DFT results

## PdPt₅Rh₄ in P4/mmm
r²SCAN results
volume dependence of the magnetic moment, ∂ln m/∂ln V: 7.13
inverse volume compressibility: 242 GPa

## Al₂FeSc₆ in P-62m
r²SCAN results
volume dependence of the magnetic moment, ∂ln m/∂ln V: 1.58
inverse volume compressibility: 68.8 GPa

## As₄Co₂Hf₂Pd₂Zr in Pm
r²SCAN results
volume dependence of the magnetic moment, ∂ln m/∂ln V: 2.77
inverse volume compressibility: 141 GPa

## Ti3Pd7 in C2/m
r²SCAN results
volume dependence of the magnetic moment, ∂ln m/∂ln V: 2.50
inverse volume compressibility: 189 GPa